Calculated properties

Ti3Pt2NiSi3 (titanium platinum nickel silicide) (P3m1) (uniaxial strain ∥ [11-20]: +2%) was studied in r2SCAN, where its volume equals 16.2 Å³ per atom. Within BEEF-vdW, intermetallic Co4Ni (Immm) (biaxial ε_∥ = +0.8%, (100) plane) is found to have a volume of 11.1 Å³ per atom. Within PBEsol, In3Se2S2 (C2/m) is found to have a volume of 24.7 Å³ per atom. Zr3Ru2Pt (P4/mmm) (+3% biaxial strain in the (001) plane) was studied in PET-OMat-S (machine-learned potential), where its volume equals 18.2 Å³ per atom.